Calculated properties

LDA run on Tl2CO3 (space group C2/m, No. 12), (001)-oriented surface, 19.2-Å-thick slab finished: IP = 5.8 eV
r²SCAN run on AgOF (space group C2/m, No. 12), (010)-oriented surface, 4.8-Å-thick slab finished: IP = 5.8 eV
HSE06 run on Cd3Zn2S2Se3 (space group R3m), (11-20) surface, 6.1 Å film finished: IP = 6.3 eV
r²SCAN run on GeTe2 (space group C2/c, No. 15), (001)-oriented surface, 20.1-Å-thick slab finished: IP = 5.5 eV
HSE06 run on Ge2AlTaO6, Bi substituting for Ge in a sheet, 1 in 6 (remark: doubtful) finished: IP = 3.8 eV
HSE06 run on CdSnS2 (space group P63mc, No. 186), (11-20)-oriented surface, 6.0-Å-thick slab finished: IP = 5.5 eV
r²SCAN run on NaSbS2, (001) film, about 11 Å thick, with Tl for the outermost Na finished: IP = 4.3 eV
r²SCAN run on NaCa3Bi2H (space group Immm, No. 71), (010)-oriented surface, 9.4-Å-thick slab finished: IP = 2.8 eV
LDA run on ScIn3S6 (space group P21/m, No. 11), (010)-oriented surface, 3.8-Å-thick slab finished: IP = 6.4 eV
LAK run on La2SnI2 (space group P-3m1, No. 164), sheet, 3-layer-thick film finished: IP = 4.6 eV
HSE06+D3 run on AlCl3 (space group R-3, No. 148), sheet, 3-layer-thick film finished: IP = 8.9 eV
optB88-vdW run on SiGe (space group C2/m, No. 12), (001)-oriented surface, H-passivated thin film, t = 6.7 Å (remark: doubtful: the cell's symmetry or starting geometry may have kept it from a lower structure) finished: IP = 5.3 eV